DFT results

crystal	system	functional	remark	energy relative to AbA BaaB stacking [meV per unit cell]	distance from the top atomic plane of the lower layer to the bottom atomic plane of the upper layer [Å]
a bilayer of GaSe-type Ga2SSe (Se-Ga-Ga-S from the bottom) on H-MoTe2 in AbA AccA stacking	sites lettered from the bottom, anions in capitals, strained to a common lattice	optB86b-vdW	not checked against measurements; sensitive to the choice of valence shells	74.44	3.967
antiparallel bilayer of GaSe-type AlS on H-MoTe2 in AbA CbbC stacking	stacking order: bottom → top, anions: uppercase, in-plane lattices: strained to match	rev-vdW-DF2	not checked against measurements; sensitive to the choice of valence shells	14.14	3.405
antiparallel bilayer of GaS on H-MoTe2 midway between AbA BaaB and AbA CbbC stacking	stacking order: bottom → top, anions: uppercase, in-plane lattices: strained to match	rev-vdW-DF2	not checked against measurements; sensitive to the choice of valence shells	19.89	3.441